{"formula": "Ni2TlSe2", "sg": "I4/mmm", "case": "(101) face, 7.3 Å film", "xc": "r2SCAN", "N(E) within ~0.2 eV of EF [states/eV per atom]": 0.947}